Calculated properties

monoclinic BiSnPt2Ba(010) surface (No. 11) | r²SCAN+rVV10 | work function: 3.76 eV
orthorhombic GaPt4BaGe(021) surface (No. 65) | r²SCAN+rVV10 | work function: 3.37 eV
monoclinic Sc6GeS3(10-1) surface (No. 12) | DFT-r2SCAN | work function: 3.35 eV
orthorhombic IrYSi(101) surface (No. 62) | DFT-r2SCAN | work function: 2.88 eV
SrPt3Cu2 (P6/mmm), (20-21) surface | DFT-r2SCAN | work function: 4.04 eV
LuHfN2 (R-3m), (10-14) surface | DFT-r2SCAN | work function: 1.71 eV
La5Ge6 (Cmmm), (111) surface | DFT-r2SCAN | work function: 3.20 eV
Pd4Au (Immm), (110) surface | DFT-r2SCAN | work function: 5.26 eV
orthorhombic Al2Mo(011) surface (No. 70) | DFT-r2SCAN | work function: 4.70 eV
ScPtCd (Cmcm), (011) surface | DFT-r2SCAN | work function: 3.87 eV
hexagonal AlPt2Y(10-16) surface (No. 194) | DFT-r2SCAN | work function: 3.60 eV
hexagonal Co7Gd2B3(10-12) surface (No. 191) | DFT-r2SCAN | work function: 3.65 eV
Hf3Si (P42/n), (101) surface | DFT-r2SCAN | work function: 3.70 eV
HfAu (P4/nmm), (001) surface | DFT-r2SCAN | work function: 4.69 eV
tetragonal Ga2Pd2Sr(103) surface (No. 129) | DFT-r2SCAN | work function: 3.68 eV
orthorhombic ScTe5(021) surface (No. 63) | r²SCAN+rVV10 | work function: 5.29 eV
tetragonal Ni2Hf(103) surface (No. 139), nonmagnetic calculation | DFT-r2SCAN | work function: 4.06 eV
TiCu3Zn (Cmcm), (151) surface | DFT-r2SCAN | work function: 4.33 eV
orthorhombic Ti4N3(201) surface (No. 65) | DFT-r2SCAN | work function: 3.00 eV
tetragonal Al6PdMg(101) surface (No. 123) | DFT-r2SCAN | work function: 4.00 eV
monoclinic Th4Ge3N2(31-1) surface (No. 12) | DFT-r2SCAN | work function: 3.42 eV
tetragonal Cu2MgLa2(110) surface (No. 127) | DFT-r2SCAN | work function: 3.18 eV
Hf2Si (I4/mcm), (111) surface | DFT-PBEsol | work function: 3.89 eV
monoclinic Ti4N(20-1) surface (No. 12) | DFT-r2SCAN | work function: 4.20 eV
PrIn2Bi (P4/mmm), (101) surface | DFT-r2SCAN | work function: 3.52 eV
monoclinic Sc5Te8(11-1) surface (No. 12) | DFT-r2SCAN | work function: 5.46 eV
hexagonal Al5Ba(30-31) surface (No. 191) | DFT-PBEsol | work function: 3.44 eV
A15 V3As (Pm-3n), (310) surface | DFT-r2SCAN | work function: 4.01 eV
monoclinic Ga2Mn2Ge(101) surface (No. 12) | DFT-r2SCAN | work function: 4.38 eV
cubic PtOsNb6(110) surface (No. 200) | DFT-r2SCAN | work function: 3.94 eV
orthorhombic Ti5Si4(010) surface (No. 62) | DFT-PBEsol | work function: 5.05 eV
Heusler Cu2ZrAl (Fm-3m), (221) surface | DFT-r2SCAN | work function: 3.75 eV